Calculations on valence-band holes in Li(NH3)I [#36] with r²SCAN+SOC yield a 300 K Seebeck coefficient when doped to 1e+18 carriers per cubic centimeter of 616 uV/K, a 300 K Seebeck coefficient when doped to 1e+19 carriers per cubic centimeter of 418 uV/K, a 300 K Seebeck coefficient when doped to 1e+20 carriers per cubic centimeter of 232 uV/K and a 300 K Seebeck coefficient when doped to 1e+21 carriers per cubic centimeter of 91 uV/K. With HSE06+SOC, we obtain for negative charge carriers (e⁻) in alpha-Zr2N2S a 300 K Seebeck coefficient when doped to 1e+18 carriers per cubic centimeter of -446 uV/K, a 300 K Seebeck coefficient when doped to 1e+19 carriers per cubic centimeter of -253 uV/K, a 300 K Seebeck coefficient when doped to 1e+20 carriers per cubic centimeter of -92 uV/K and a 300 K Seebeck coefficient when doped to 1e+21 carriers per cubic centimeter of -23 uV/K. Calculations on negative charge carriers (e⁻) in Na2UF8 [#139] with HSE06+SOC (remark: The electrons are so heavy that they may hop rather than move in bands, which the calculation assumes) yield a 300 K Seebeck coefficient when doped to 1e+18 carriers per cubic centimeter of -859 uV/K, a 300 K Seebeck coefficient when doped to 1e+19 carriers per cubic centimeter of -660 uV/K, a 300 K Seebeck coefficient when doped to 1e+20 carriers per cubic centimeter of -462 uV/K and a 300 K Seebeck coefficient when doped to 1e+21 carriers per cubic centimeter of -261 uV/K. Calculations on valence-band holes in Cu2ZrTeSe2 [#12] with r²SCAN+SOC (remark: The undoped crystal's own electrons and holes change the coefficient by 10 μV/K or more up to 10¹⁸ per cm³ at 300 K, up to 10¹⁹ at 600 K and up to 10²⁰ at 900 K, and the second set's often at heavier doping and lower temperature too. Those values hang on the gap, and on giving electrons and holes the same relaxation time. r2SCAN usually makes a gap too narrow. HSE06 gives these bands a gap of 0.57 eV) yield a 300 K Seebeck coefficient when doped to 1e+18 carriers per cubic centimeter of 368 uV/K, a 300 K Seebeck coefficient when doped to 1e+19 carriers per cubic centimeter of 227 uV/K and a 300 K Seebeck coefficient when doped to 1e+20 carriers per cubic centimeter of 66 uV/K. Calculations on valence-band holes in tetragonal Na3PS4 with HSE06+SOC yield a 300 K Seebeck coefficient when doped to 1e+18 carriers per cubic centimeter of 588 uV/K, a 300 K Seebeck coefficient when doped to 1e+19 carriers per cubic centimeter of 392 uV/K, a 300 K Seebeck coefficient when doped to 1e+20 carriers per cubic centimeter of 211 uV/K and a 300 K Seebeck coefficient when doped to 1e+21 carriers per cubic centimeter of 81 uV/K. Calculations on negative charge carriers (e⁻) in Ag3AsO4 [#15] with HSE06+SOC yield a 300 K Seebeck coefficient when doped to 1e+18 carriers per cubic centimeter of -396 uV/K, a 300 K Seebeck coefficient when doped to 1e+19 carriers per cubic centimeter of -205 uV/K and a 300 K Seebeck coefficient when doped to 1e+20 carriers per cubic centimeter of -64 uV/K. With HSE06+SOC, we obtain for valence-band holes in C16H14K2N6O5 [#5] (remark: The holes are so heavy that they may hop rather than move in bands, which the calculation assumes) a 300 K Seebeck coefficient when doped to 1e+18 carriers per cubic centimeter of 714 uV/K, a 300 K Seebeck coefficient when doped to 1e+19 carriers per cubic centimeter of 516 uV/K, a 300 K Seebeck coefficient when doped to 1e+20 carriers per cubic centimeter of 317 uV/K and a 300 K Seebeck coefficient when doped to 1e+21 carriers per cubic centimeter of 119 uV/K. With r²SCAN+SOC, we obtain for negative charge carriers (e⁻) in Bi2O2Se [#15] (remark: The undoped crystal's own electrons and holes change the coefficient by 10 μV/K or more up to 10¹⁸ per cm³ at 900 K, and the second set's often at heavier doping and lower temperature too. Those values hang on the gap, and on giving electrons and holes the same relaxation time. r2SCAN usually makes a gap too narrow. HSE06 gives these bands a gap of 1.41 eV) a 300 K Seebeck coefficient when doped to 1e+18 carriers per cubic centimeter of -438 uV/K, a 300 K Seebeck coefficient when doped to 1e+19 carriers per cubic centimeter of -245 uV/K, a 300 K Seebeck coefficient when doped to 1e+20 carriers per cubic centimeter of -87 uV/K and a 300 K Seebeck coefficient when doped to 1e+21 carriers per cubic centimeter of -22 uV/K. Calculations on negative charge carriers (e⁻) in Ag(XeF2)2(PF6) [#140] with HSE06+SOC yield a 300 K Seebeck coefficient when doped to 1e+18 carriers per cubic centimeter of -572 uV/K, a 300 K Seebeck coefficient when doped to 1e+19 carriers per cubic centimeter of -375 uV/K, a 300 K Seebeck coefficient when doped to 1e+20 carriers per cubic centimeter of -193 uV/K and a 300 K Seebeck coefficient when doped to 1e+21 carriers per cubic centimeter of -77 uV/K. With r²SCAN+SOC, we obtain for negative charge carriers (e⁻) in AgVF6 [#12] (remark: The undoped crystal's own electrons and holes change the coefficient by 10 μV/K or more up to 10¹⁸ per cm³ at 600 K and up to 10²⁰ at 900 K, and the second set's often at heavier doping and lower temperature too. Those values, of which some even have their sign reversed, hang on the gap, and on giving electrons and holes the same relaxation time. r2SCAN usually makes a gap too narrow. HSE06 gives these bands a gap of 2.10 eV; The electrons are so heavy that they may hop rather than move in bands, which the calculation assumes) a 300 K Seebeck coefficient when doped to 1e+18 carriers per cubic centimeter of -771 uV/K, a 300 K Seebeck coefficient when doped to 1e+19 carriers per cubic centimeter of -573 uV/K, a 300 K Seebeck coefficient when doped to 1e+20 carriers per cubic centimeter of -376 uV/K and a 300 K Seebeck coefficient when doped to 1e+21 carriers per cubic centimeter of -191 uV/K. Calculations on negative charge carriers (e⁻) in Rh2UO6 [#136] with r²SCAN+SOC (remark: The undoped crystal's own electrons and holes change the coefficient by 10 μV/K or more up to 10¹⁸ per cm³ at 300 K, up to 10²⁰ at 600 K and up to 10²¹ at 900 K, and the second set's often at heavier doping and lower temperature too. Those values, of which some even have their sign reversed, hang on the gap, and on giving electrons and holes the same relaxation time. r2SCAN usually makes a gap too narrow. HSE06 gives these bands a gap of 1.95 eV; The electrons are so heavy that they may hop rather than move in bands, which the calculation assumes) yield a 300 K Seebeck coefficient when doped to 1e+18 carriers per cubic centimeter of -758 uV/K, a 300 K Seebeck coefficient when doped to 1e+19 carriers per cubic centimeter of -601 uV/K, a 300 K Seebeck coefficient when doped to 1e+20 carriers per cubic centimeter of -403 uV/K and a 300 K Seebeck coefficient when doped to 1e+21 carriers per cubic centimeter of -202 uV/K. Calculations on valence-band holes in Ge2As2Te5 [#164] with HSE06+SOC yield a 300 K Seebeck coefficient when doped to 1e+18 carriers per cubic centimeter of 488 uV/K, a 300 K Seebeck coefficient when doped to 1e+19 carriers per cubic centimeter of 301 uV/K, a 300 K Seebeck coefficient when doped to 1e+20 carriers per cubic centimeter of 157 uV/K and a 300 K Seebeck coefficient when doped to 1e+21 carriers per cubic centimeter of 44 uV/K. With r²SCAN+SOC, we obtain for negative charge carriers (e⁻) in TiMo2Se4S2 [#156] (remark: The undoped crystal's own electrons and holes change the coefficient by 10 μV/K or more up to 10²¹ per cm³ at 300 K, up to 10²¹ at 600 K and up to 10²¹ at 900 K, and the second set's often at heavier doping and lower temperature too. Those values, of which some even have their sign reversed, hang on the overlap, and on giving electrons and holes the same relaxation time. r2SCAN can close a real gap. HSE06 gives these bands a gap of 0.05 eV) a 300 K Seebeck coefficient when doped to 1e+18 carriers per cubic centimeter of -39 uV/K, a 300 K Seebeck coefficient when doped to 1e+19 carriers per cubic centimeter of -40 uV/K, a 300 K Seebeck coefficient when doped to 1e+20 carriers per cubic centimeter of -49 uV/K and a 300 K Seebeck coefficient when doped to 1e+21 carriers per cubic centimeter of -59 uV/K. With r²SCAN+SOC, we obtain for negative charge carriers (e⁻) in LuAl3C3 [#194] (remark: The undoped crystal's own electrons and holes change the coefficient by 10 μV/K or more up to 10¹⁹ per cm³ at 600 K and up to 10¹⁹ at 900 K, and the second set's often at heavier doping and lower temperature too. Those values hang on the gap, and on giving electrons and holes the same relaxation time. r2SCAN usually makes a gap too narrow. HSE06 gives these bands a gap of 0.70 eV) a 300 K Seebeck coefficient when doped to 1e+18 carriers per cubic centimeter of -467 uV/K, a 300 K Seebeck coefficient when doped to 1e+19 carriers per cubic centimeter of -277 uV/K, a 300 K Seebeck coefficient when doped to 1e+20 carriers per cubic centimeter of -109 uV/K and a 300 K Seebeck coefficient when doped to 1e+21 carriers per cubic centimeter of -32 uV/K. With r²SCAN+SOC, we obtain for holes in ScInSe2 [R-3m] (remark: The undoped crystal's own electrons and holes change the coefficient by 10 μV/K or more up to 10¹⁹ per cm³ at 600 K and up to 10¹⁹ at 900 K, and the second set's often at heavier doping and lower temperature too. Those values hang on the gap, and on giving electrons and holes the same relaxation time. r2SCAN usually makes a gap too narrow. HSE06 gives these bands a gap of 0.44 eV) a 300 K Seebeck coefficient when doped to 1e+18 carriers per cubic centimeter of 306 uV/K, a 300 K Seebeck coefficient when doped to 1e+19 carriers per cubic centimeter of 138 uV/K and a 300 K Seebeck coefficient when doped to 1e+20 carriers per cubic centimeter of 37 uV/K. Calculations on negative charge carriers (e⁻) in gamma-Zn3(PO4)2 with HSE06+SOC yield a 300 K Seebeck coefficient when doped to 1e+18 carriers per cubic centimeter of -391 uV/K, a 300 K Seebeck coefficient when doped to 1e+19 carriers per cubic centimeter of -201 uV/K and a 300 K Seebeck coefficient when doped to 1e+20 carriers per cubic centimeter of -61 uV/K. Calculations on valence-band holes in BaZnCr2O8 [#148] with r²SCAN+SOC yield a 300 K Seebeck coefficient when doped to 1e+18 carriers per cubic centimeter of 783 uV/K, a 300 K Seebeck coefficient when doped to 1e+19 carriers per cubic centimeter of 585 uV/K, a 300 K Seebeck coefficient when doped to 1e+20 carriers per cubic centimeter of 386 uV/K and a 300 K Seebeck coefficient when doped to 1e+21 carriers per cubic centimeter of 187 uV/K. Calculations on valence-band holes in AgIn3Se5 [#1] with HSE06+SOC yield a 300 K Seebeck coefficient when doped to 1e+18 carriers per cubic centimeter of 443 uV/K, a 300 K Seebeck coefficient when doped to 1e+19 carriers per cubic centimeter of 257 uV/K, a 300 K Seebeck coefficient when doped to 1e+20 carriers per cubic centimeter of 128 uV/K and a 300 K Seebeck coefficient when doped to 1e+21 carriers per cubic centimeter of 52 uV/K. With r²SCAN+SOC, we obtain for negative charge carriers (e⁻) in LiSr2SiO4F [#11] a 300 K Seebeck coefficient when doped to 1e+18 carriers per cubic centimeter of -401 uV/K, a 300 K Seebeck coefficient when doped to 1e+19 carriers per cubic centimeter of -210 uV/K and a 300 K Seebeck coefficient when doped to 1e+20 carriers per cubic centimeter of -67 uV/K. Calculations on negative charge carriers (e⁻) in stillwellite-type SrBPO5 with r²SCAN+SOC yield a 300 K Seebeck coefficient when doped to 1e+18 carriers per cubic centimeter of -403 uV/K, a 300 K Seebeck coefficient when doped to 1e+19 carriers per cubic centimeter of -212 uV/K and a 300 K Seebeck coefficient when doped to 1e+20 carriers per cubic centimeter of -68 uV/K. Calculations on negative charge carriers (e⁻) in SrZr4(AsO4)6 [#148] with HSE06+SOC yield a 300 K Seebeck coefficient when doped to 1e+18 carriers per cubic centimeter of -681 uV/K, a 300 K Seebeck coefficient when doped to 1e+19 carriers per cubic centimeter of -482 uV/K, a 300 K Seebeck coefficient when doped to 1e+20 carriers per cubic centimeter of -284 uV/K and a 300 K Seebeck coefficient when doped to 1e+21 carriers per cubic centimeter of -83 uV/K. With HSE06+SOC, we obtain for valence-band holes in CdSe [#186] a 300 K Seebeck coefficient when doped to 1e+18 carriers per cubic centimeter of 511 uV/K, a 300 K Seebeck coefficient when doped to 1e+19 carriers per cubic centimeter of 314 uV/K, a 300 K Seebeck coefficient when doped to 1e+20 carriers per cubic centimeter of 134 uV/K and a 300 K Seebeck coefficient when doped to 1e+21 carriers per cubic centimeter of 32 uV/K. Calculations on holes in BaCa2MgSi2O8 [P-3m1] with HSE06+SOC yield a 300 K Seebeck coefficient when doped to 1e+18 carriers per cubic centimeter of 646 uV/K, a 300 K Seebeck coefficient when doped to 1e+19 carriers per cubic centimeter of 448 uV/K, a 300 K Seebeck coefficient when doped to 1e+20 carriers per cubic centimeter of 256 uV/K and a 300 K Seebeck coefficient when doped to 1e+21 carriers per cubic centimeter of 118 uV/K. Calculations on valence-band holes in Sr(BH4)2 [#60] with r²SCAN+SOC yield a 300 K Seebeck coefficient when doped to 1e+18 carriers per cubic centimeter of 560 uV/K, a 300 K Seebeck coefficient when doped to 1e+19 carriers per cubic centimeter of 364 uV/K, a 300 K Seebeck coefficient when doped to 1e+20 carriers per cubic centimeter of 190 uV/K and a 300 K Seebeck coefficient when doped to 1e+21 carriers per cubic centimeter of 91 uV/K.